First-principles data

We ran r2SCAN+rVV10 on rhombohedral BaSrGa₆Te₈ in R3̄m, #166 and found that its computed direct band gap is 1.24 eV.